[HSE] VInF₃ [Pm3̄m, No. 221]: calculated E_g = 2.27 eV
[GGA-PBEsol] Nb₃MoC₄ [I4/mmm, No. 139], keeping the Zr₃MoC₄ lattice: bulk modulus B = 207 GPa
[GGA-PBEsol] Sc₂GeTe₄ [Fd3̄m, No. 227] (remark: without LO-TO splitting): highest Γ-point phonon frequency = 234 cm^-1
[OFR2] Cd₄SSe₂Te [P4/mmm, No. 123], under an applied pressure of 1.5 GPa: DOS within ~0.2 eV of E_F = 0.133 states/eV per atom
[GGA-PBEsol] In2Zr2Se3S3 [Pm], +1% biaxial strain in the (001) plane: DOS within ~0.2 eV of E_F = 0.575 states/eV per atom, strain energy = 0.910 meV per atom, half-trace of the in-plane stress tensor (compression negative) = 0.536 GPa
[MACE-MPA-0 (machine-learned potential)] MgCdS2 [P-3m1]: isotropic shear modulus μ (Hill approximation) = 22.24 GPa, modulus of elasticity (Hill average) = 60.73 GPa, C11 = 108.0 GPa, C12 = 60.52 GPa, C13 = 44.26 GPa, C33 = 168.2 GPa
[DFT-LDA] TiFeGa [I4mm, No. 107] (remark: doubtful: it includes the strain energy of another functional's geometry): formation energy per atom = -0.37 eV per atom
[rVV10] TaSn₂S₄Se₂ [C2/m, No. 12]: cell length a = 13.57 Å, unit-cell parameter b = 3.667 Å, lattice parameter c = 8.920 Å, mass per unit volume = 5.374 g/cm^3, average nearest-neighbor distance = 2.577 Å, conventional unit-cell parameter β = 101.1 °